W in Im-3m, free-standing 1.12 nm thick (110) film, 5 atomic layers, with 7 H atoms/nm² adsorbed in an ordered layer on the top face | RPBE on rescaled r2SCAN geometries | N(E_F) per atom of the conductor: 0.739 states/(eV atom)
Ir in Fm-3m, no. 225, Br randomly substituted for Ir, 2.9 for every 100 atomic sites of the perfect crystal | r2SCAN on PBEsol geometries | approx. Ir share of PDOS(E_F): 99 % | approx. Br share of PDOS(E_F): 1 %
In-Ga-Zn oxide (amorphous, 2:3:1 metal atomic ratio), O atom (neighbours Ga at 1.87 Å (which has 4 O), Ga at 1.90 Å (5 O), In at 2.16 Å (3 O); 2.65 Å from the defect) at an O vacancy with one H 2.3 Å away (charge 0; as H on metal; the missing O was bonded to 2 In and 1 Ga; the metals nearest to the vacant site are Ga at 1.7 Å, In at 1.8 Å, In at 2.5 Å, Ga at 2.9 Å and Zn at 3.1 Å) | HSE06 on r2SCAN geometries (remark: not checked against measurements; a learned potential made the glass; this form is never the stable one in HSE06) | oxygen-17 isotropic hyperfine coupling (HFC): -64.3 MHz | principal ¹⁷O HFCC (smallest in magnitude): -57.5 MHz | ¹⁷O hyperfine coupling A_yy (intermediate-magnitude principal value): -57.6 MHz | largest-magnitude ¹⁷O A-tensor principal component: -77.9 MHz
inward diffusion of F at the Al-terminated θ-CuAl2(001) surface, 1.4 F atoms/nm², from its most stable site on the surface to that up to 2.15 Å deep | RPBE + harmonic transition-state theory on rescaled rev-vdW-DF2 geometries and vibrations (remark: not checked against measurements; not fully relaxed) | log₁₀(k/s⁻¹) at 200 °C: -13.0 | log₁₀(k/s⁻¹) at 300 °C: -8.6 | log₁₀(k/s⁻¹) at 400 °C: -5.4
amorphous Ga-Zn mixed oxide with a molar Ga-to-Zn ratio of 5:1, O atom (bonded to 2 Ga and 1 Zn at 1.82 to 1.98 Å), defect-free quenched configuration #8 | r²SCAN (remark: such values missed their lab check; a learned potential made the glass) | ¹⁷O quadrupolar coupling constant C_Q: 4.68 MHz | electric-field-gradient (EFG) asymmetry η: 0.24
GaMe3 adsorbed on a free monolayer of MoSe2, 0.66 intact molecules per nm² | HSE06-D3//r2SCAN+rVV10 (remark: not checked against measurements) | adsorption energy E_ads (negative = exothermic): -0.75 eV
reaction Ti(N(CH3)2)2Cl2* → Ti(N(CH3)2)2Cl* + Cl* on Si-terminated C54-TiSi2(111) precovered with 17.6 Ti per nm², slab cell with a surface area of 1.36 nm² | r2SCAN+rVV10//rev-vdW-DF2 (remark: the same calculation in rev-vdW-DF2 missed its lab check on clean surfaces' barriers; the program warned about an electronic state) | transition-state energy relative to the gas-phase reactant: -4.61 eV | transition-state destabilization relative to the clean surface, both energies referenced to the gas (positive = less stable): -3.72 eV
Y,Ge-codoped polar orthorhombic (Pca2_1) HfO₂ with Y on 12.5% and Ge on 6.25% of the cation sites and compensating vacancies on 3.12% of the O sites, fully relaxed, single Hf₂₆Y₄Ge₂O₆₂ SQS | HSE (remark: not checked against measurements) | mean optical dielectric constant: 4.24